Simulation summary

[HSE] monoclinic hafnium(IV) oxide, iron at an interstitial site, ground-state structure at each charge state q (remark: the supercell may bias an open shell's anisotropy; not checked against measurements): ε(+3/+2) − E_VBM at ΔV/V = -1.5% (hydrostatic) = 1.802 eV, ε(+3/+2) − E_VBM at ΔV/V = +1.5% (hydrostatic) = 1.825 eV, ε(+3/+2) − E_VBM at -2% biaxial (001) strain = 1.825 eV, ε(+3/+2) − E_VBM at +2% biaxial (001) strain = 1.853 eV, CTL (+3/+2) referenced to the valence band edge at -1% strain, uniaxial loading along [100] = 1.799 eV, CTL (+3/+2) referenced to the valence band edge at +1% strain, uniaxial loading along [100] = 1.816 eV
[HSE] 4H-SiC (P63mc), As on Si's site next to Be on Si's site, in its lowest form at each charge (remark: its two charges lie on unlike sites or axes; not checked against measurements): ε(0/-1) − E_VBM at ΔV/V = -1.5% (hydrostatic) = 0.768 eV, ε(0/-1) − E_VBM at ΔV/V = +1.5% (hydrostatic) = 0.795 eV, ε(0/-1) − E_VBM at -2% biaxial (001) strain = 0.718 eV, ε(0/-1) − E_VBM at +2% biaxial (001) strain = 0.719 eV, CTL (0/-1) from the valence band edge at -1% strain, [100] uniaxial loading, most favourable orientation = 0.727 eV, CTL (0/-1) from the valence band edge at +1% strain, [100] uniaxial loading, most favourable orientation = 0.760 eV
[HSE] zinc blende gallium monoarsenide (F-43m, no. 216), substitutional hafnium impurity at the gallium site, ground-state structure at each charge state q: ε(+1/0) − E_VBM at ΔV/V = -1.5% (hydrostatic) = 1.279 eV, E_v-referenced +1/0 charge-state transition energy at -2% biaxial strain in the (001) plane, most favourable orientation = 1.130 eV, CTL (+1/0) from the valence band edge at -1% strain, [110] uniaxial loading, most favourable orientation = 1.208 eV
[HSE] hexagonal gallium mononitride, nitrogen self-interstitial paired with a substitutional aluminum impurity at the gallium site, ground-state structure at each charge state q (remark: not checked against measurements): ε(+1/0) − E_VBM at ΔV/V = -1.5% (hydrostatic) = 1.883 eV, ε(+1/0) − E_VBM at ΔV/V = +1.5% (hydrostatic) = 1.956 eV, ε(+1/0) − E_VBM at -2% biaxial (001) strain = 1.792 eV, CTL (+1/0) from the valence band edge at -1% strain, [100] uniaxial loading, most favourable orientation = 1.845 eV, CTL (+1/0) from the valence band edge at +1% strain, [100] uniaxial loading, most favourable orientation = 1.885 eV